Calculated properties

ωB97X-D3(BJ) run on transition state of the gas-phase protolysis Ni(acac)2 + N2H4 → Ni(NH2NH)(acac) + Hacac, singlet path, step 1 of 2; Hacac: acetylacetone (enol), acac: acetylacetonate (remark: spin-contaminated) finished: H-O distance (bond that the reaction forms) = 1.91 Å, H-O Mayer bond order (bond that the reaction forms) = 0.07